low-density non-crystalline InGaZnO$_{4}$ (mass density 4.75 g/cm³), In atom (with a share of the trapped electrons; neighbours O at 2.13, 2.14, 2.14, 2.19 and 2.38 Å; nearest metal Zn at 2.88 Å; 2.39 Å from the defect) at an O vacancy holding one H (charge -1; as H on metal; the missing O was bonded to 2 In, 1 Ga and 1 Zn; nearest metals In at 1.7 Å, Ga at 2.0 Å, In at 2.4 Å, Zn at 2.7 Å and Zn at 3.4 Å) / LAK ΔSCF on r2SCAN geometries (remark: not checked against measurements; a learned potential made the glass; it may ionize in a larger cell; metals trap two of the electrons, and in HSE06 such forms are almost never as stable as charge +1; without the cell's charged background, about 0.2 eV higher per unit of positive charge) / ΔBE(In 3d) relative to the In mean in the defect-free film -0.49 eV
monolayer WSe2, etch step ClF3(g) → ClF2 (near the surface, with no covalent bond to it) + F (on 1 Se), where the ClF2 is held as an anion (ClF3 breaking its Cl-F bond), simulation cell of 1.51 nm² / transition-state theory on r2SCAN+rVV10 (remark: not checked against measurements) / log10 of the elementary-step rate per free surface site in s⁻¹ from the gas at p = 1 Torr and T = 250 °C 3.9 / log10 of the elementary-step rate per free surface site in s⁻¹ from the gas at p = 1 Torr and T = 600 °C 3.5 / log₁₀[k(25 °C)/s⁻¹] for reaction from the adsorbed complex 9.0 / log₁₀[k(250 °C)/s⁻¹] for reaction from the adsorbed complex 10.6 / log₁₀[k(600 °C)/s⁻¹] for reaction from the adsorbed complex 11.4
Cu_4 cluster on the clean InP(110) surface, minimum-energy configuration found, non-reacted with the surface / DFT-PBEsol (remark: the same calculation in r2SCAN+rVV10 missed its lab check; an atom lies within the surface; includes a change of depth between the clusters; rests on an intact structure that is metastable against reacting with the surface) / E_2 + E_2 − E$_{N}$ (adsorbed clusters, N the total number of atoms) 0.54 eV
amorphous oxide of Ga and Zn in the atomic ratio 2:1, Ga atom (bonded to 5 O; 3.05 Å from the defect) at interstitial H (charge -1; as a hydroxyl; nearest metals Ga at 2.4 Å, Ga at 2.6 Å, Ga at 2.8 Å, Ga at 2.9 Å and Ga at 3.1 Å) / DFT-r2SCAN (remark: not checked against measurements; a learned potential made the glass; metals trap two of the electrons; without the cell's charged background, about 0.2 eV higher per unit of positive charge; with the core hole its sign may differ) / initial-state Ga 1s core-level binding energy shift relative to the Ga average in the defect-free film 0.14 eV / change in the atom's initial-state Ga 1s binding energy on introducing the defect 0.10 eV
GaF3(01-12) with one added GaF3 unit, reaction Ga* + 3 F* + C2H6(g) → GaF2(C2H5)(g) + HF(g) at the added Ga atom (originally bonded to 6 F), 2.01 nm² cell / r2SCAN+rVV10 (remark: this method missed its lab check on which materials etch) / total reaction energy per atom removed 3.59 eV
a-In–Ga–Zn–O with cation ratio In:Ga:Zn = 5:1:6, O atom (bonded to 1 In and 2 Zn; 3.83 Å from the defect) at an O vacancy holding one H (charge -1; as H on metal; the missing O was bonded to 4 In; nearest metals In at 1.5 Å, In at 2.1 Å, In at 2.2 Å, In at 2.5 Å and Zn at 3.7 Å) / LAK on r2SCAN geometries (remark: such values missed their lab check; a learned potential made the glass; it may ionize in a larger cell; metals trap two of the electrons, and in HSE06 such forms are almost never as stable as charge +1) / ¹⁷O quadrupole coupling constant (C_Q) 3.80 MHz
AlN(0001) with 0.75 ML OH and 0.25 ML H$_{2}$O together capping every top Al atom, N atom (in NH4, which has no bond to the surface; bonded to 4 H; donating 3 H bonds to O) of reacted NH3 (turned into NH4 (with H from the slab, with no bond to the surface)), adsorbate coverage of 1.00 per nm² / r2SCAN on r2SCAN+rVV10 geometries (remark: the slab has an unscreened polarization field; the surface is metastable, as it has a lower form; other products may be lower) / net Bader charge of the nitrogen atom in the ground state -1.36 e / Bader charge on N in the core-hole state, including the charge of the hole -1.36 e / change in adsorbate Bader electron population from the ground state to the core-hole state (overestimates electron transfer) 0.21
GaP (space group F-43m) doped with Mg to 1.5×10²¹ cm⁻³ (6.25% substitution of Ga), neutral dopants in a periodic supercell, undoped r2SCAN lattice parameters, without SOC / LAK on r2SCAN geometries (remark: not checked against measurements) / v$_{doped}$/v$_{undoped}$ (band velocity at the Fermi surface, supercell folding corrected) 0.91 / Bloch character of the unfolded band at the Fermi energy 83 % / projection of the band onto Mg atoms at the Fermi surface 1.3 % / projected weight of the undoped band on the atom to be replaced, at the Fermi surface 1.7 %
c-Si, Co interstitial adjacent to a substitutional Zn atom (Co$_{\mathrm{i}}$–Zn$_{\mathrm{Si}}$), ground-state structure at each charge state q / DD-r2SCAN (remark: the spin is unsure) / defect relaxation volume for q = 0 3.9 Å^3 / minimum dE_f/dε over defect orientations for biaxial tensile strain in the (001) plane, charge state 0 -59 meV/% / maximum dE_f/dε over defect orientations for biaxial tensile strain in the (001) plane, charge state 0 -16 meV/% / strain derivative of the defect formation energy for uniaxial stress along [110] (tensile strain positive), charge state 0, minimum over defect orientations -42 meV/% / strain sensitivity of the defect formation energy under [110] uniaxial tensile stress, signed maximum over orientations (q = 0) 27 meV/%
Ta on Ru's site in amorphous Ru72B28, mean over sites / DFT-r2SCAN (remark: not checked against measurements; a learned potential made the glass) / E$_{sub}$ with μ_Ta and μ_Ru set to the bulk elements -1.12 eV
O_i near the a-Al$_{2}$O$_{3}$/a-In$_{3}$GaZn$_{2}$O$_{8}$ interface, host a-Al$_{2}$O$_{3}$, depth from interface 1: 1.3 Å, bonded neighbors: 2 O at q = +2, 3 Al at q = -2 / HISS (remark: one site in one model; a metastable level in HSE06; includes a wider rearrangement of the stack; the defect moves or rebonds away from this site; not converged with the cell's size; its depth differs with its charge; the same calculation in HSE06 missed its lab check) / E(0/-1) − E$_{V}$, with E$_{V}$ of amorphous In$_{3}$GaZn$_{2}$O$_{8}$ 2.91 eV
NH$_{3}$* → NH$_{2}$* + H* on Ru(0001) with 3.1 nm⁻² of preadsorbed N,N'-dimethylacetamidinate, 1.59 nm² cell, Me-amd: N,N'-dimethylacetamidinate / RPBE//rev-vdW-DF2 (remark: the reactant is unbound in this method, so this means little) / activation energy from the adsorbed reactant 1.08 eV
Ge(100)-(2×1):H,SH (one of each per dimer, SH at the same end of every dimer in a row), band of the rock of CH3 bonded to Si (mixed with the antisymmetric Si-C stretch of CH3 bonded to Si; bend of SH bonded to Ge; the 2nd highest in wavenumber of 3 such; 2 modes per cell) at the reacting site after the step S-H* + SiMe3(NMe2) → S-SiMe3* + HNMe2, in-plane cell area of 1.3 nm² / DFT-PBEsol (remark: not checked against measurements; the product may have lower forms) / surface-normal component of the infrared intensity per cell 0.9 km/mol
m-HfO$_{2}$, Cu interstitial adjacent to Lu on the Hf site (Cu$_{\mathrm{i}}$–Lu$_{\mathrm{Hf}}$), charge state +2 / DFT-r2SCAN (remark: such values missed their lab check, which had only other elements) / defect-induced change in the 4f binding energy of one hafnium atom 2.8 Å from the center of the defect (initial-state model, relative to the perfect crystal) 0.50 eV / defect-induced change in the 4f binding energy of one hafnium atom 3.2 Å from the center of the defect (initial-state model, relative to the perfect crystal) 0.51 eV / defect-induced change in the 4f binding energy of one hafnium atom 4.5 Å from the center of the defect (initial-state model, relative to the perfect crystal) 0.62 eV
beta-SiC, Mo interstitial (Mo$_{\mathrm{i}}$), at the lowest point of the migration energy curve / DFT-PBEsol (remark: not checked against measurements) / relaxation volume in charge state +1 with the Fermi level at the valence band maximum 17.6 Å^3 / trace of the relaxation volume tensor for q = +1, E$_{F}$ at the CBM 16.9 Å^3
isolated Mn adatom on Rh(100) / RPBE (remark: the same calculation in r2SCAN+rVV10 missed its lab check on metal adatoms) / E$_{ads}$ (vs. isolated atom, negative = bound) -3.497 eV
clean Pt(111), ordered monolayer of the amine C12H27N (R-NH2 → RNH2*, R = dodecyl), surface density 3.75 molecules per nm², 1 in each cell / rev-vdW-DF2 (remark: this kind of calculation missed its lab check) / monolayer height, measured from the uncoated surface's highest atom to the molecules' highest atom with H omitted 12.1 angstrom
isolated Ag adatom on hydroxylated α-Al$_{2}$O$_{3}$(0001) with 15.3 bridging OH per nm² / HSE06//r2SCAN+rVV10 (remark: the same calculation in r2SCAN+rVV10 missed its lab check on barriers) / adatom migration barrier for hopping in the most favourable direction 0.175 eV / hopping diffusion barrier along the second easiest direction 0.223 eV
Al$_{2}$O$_{3}$-on-Al$_{0.25}$Ga$_{0.75}$N heterostructure with (0001) substrate orientation, N vacancy with added F (charge 0; 0.6 Å into the Al0.25Ga0.75N from the interface at the Ga face (0001) of Al0.25Ga0.75N; nearest its centre are F at 0.0 Å, Al at 1.8 Å and Ga at 1.9 Å) in a stack / PBEsol on HSE06 geometries (remark: atoms' shifts narrowly missed their lab check; one small model of the interface; the glass has partly ordered) / defect-induced initial-state Al 2p core-level shift for one atom 1.8 Å from the defect center 0.58 eV / defect-induced initial-state Ga 2p core-level shift for one atom 1.9 Å from the defect center 0.48 eV / defect-induced initial-state O 1s core-level shift for one atom 2.4 Å from the defect center -0.19 eV / defect-induced initial-state Ga 2p core-level shift for one atom 2.6 Å from the defect center 0.00 eV / defect-induced initial-state O 1s core-level shift for one atom 2.7 Å from the defect center -0.02 eV / initial-state N 1s BE shift due to the defect for the atom with the lower of 2 distinct values 2.7 Å from its center -0.04 eV
interstitial H in non-crystalline Sn-Zn oxide of metal ratio Sn:Zn = 1:1, site-averaged / DD-PBE0 (remark: a learned potential made the glass; not checked against measurements; leaves out levels buried in the valence band, so may be too shallow; some of its traps are shallow in r2SCAN, and may ionise in a larger cell) / filled defect level E$_{d}$ − E$_{CBM}$ (Kohn-Sham), charge -1, as a hydroxyl beside two trapped electrons -1.68 eV
V_O near the interface of SiO$_{2}$ on Si$_{0.5}$Ge$_{0.5}$(001), Si$_{0.5}$Ge$_{0.5}$ lattice-matched in plane to Si, 5.7 Å into the amorphous SiO2 from interface 1, total charge 0, reaction: Si-Si + H2 → Si-H + H-Si / RPBE (remark: one path at one site in one model; the reactants have a lower arrangement; not checked against measurements) / energy barrier from the initial state to the transition state 1.78 eV / reaction energy, ΔE -1.07 eV
Si$_{0.5}$Ge$_{0.5}$(100), with OH on each dimer's Si and H on its Ge, on alternate sides of the row, band of the symmetric C-H stretch of CH3 bonded to Si (3 modes per cell) at the reacting site after the step O-H* + SiMe3(NMe2) → O-SiMe3* + HNMe2, in-plane cell area of 1.2 nm² / DFT-PBEsol (remark: one random arrangement of the alloy; the product may have lower forms) / mean length of the bonds involved in the stretch 1.105 angstrom
SiO$_{2}$ in No. 136, rutile-type, [001] uniaxial tension, all other stress components relaxed / DFT-r2SCAN / length of the most stretched Si–O bond at 0% tensile strain 1.760 angstrom / length of the most stretched Si–O bond at 1% tensile strain 1.769 angstrom / length of the most stretched Si–O bond at 2.5% tensile strain 1.783 angstrom / length of the most stretched Si–O bond at 5% tensile strain 1.808 angstrom / length of the most stretched Si–O bond at 7.5% tensile strain 1.832 angstrom / length of the most stretched Si–O bond at 10% tensile strain 1.858 angstrom
Mg3CdTe4 in P-43m, P on Cd's site, an ordered alloy / G0W0 from r2SCAN + r2SCAN+rVV10 relaxation energies (remark: spin-orbit coupling matters here, and is left out; a charge may not be stable; the host's gap may be too narrow; not converged with the cell's size; not checked against measurements) / (+2/+1) CTL above the VBM 0.41 eV / (+1/0) CTL above the VBM 1.88 eV / (0/−1) CTL above the VBM 1.76 eV / (−2/−3) CTL above the VBM 3.01 eV